crystal  symmetry  case  method  result
Pd5Bi2  C2/m  (40-3) surface  r2SCAN  γ$_{surf}$ 0.9 J/m2
Ti$_{3}$Si$_{4}$ (010) surface  Cmcm, #63  -  r2SCAN  work function φ 4.1 eV